- CuCrSe2 (No. 160), at 5 GPa: r2SCAN largest spin moment on one atom 2.999 μB
- ZnGaAl (No. 216): HISS calculated band gap 0.00 eV
- Ba2Au4AlGaGe2 (No. 21): HSE12s volume 23.3 Å³ per atom
- Sc2SrSnO6 (No. 146): rigid-ion Morse (force field) shear modulus (Hill average) 71.83 GPa, Young's modulus (Hill average) 186.5 GPa, elastic constant C11 267.4 GPa, elastic constant C12 121.9 GPa, elastic constant C13 98.93 GPa, elastic constant C33 222.0 GPa
- ZnAl2GeN4 (No. 6), at the lattice parameters of ZnAl2SnN4: HSE06 (remark: without LO-TO splitting) top optical phonon 770 cm⁻¹
- HfSi4C5 (Cm), on the lattice of GeSi4C5: HISS+SOC density of states within about 0.2 eV of the Fermi level 0.213 states/eV per atom
- FeTeSe (No. 31): r2SCAN hole mass (harmonic mean over directions) 0.527 m_e
- rock-salt InSe (No. 225), uniaxially strained by +3% along [001]: PET-OMAD-S (machine-learned potential) lowest optical phonon at the zone centre (negative if imaginary) 57.35 cm⁻¹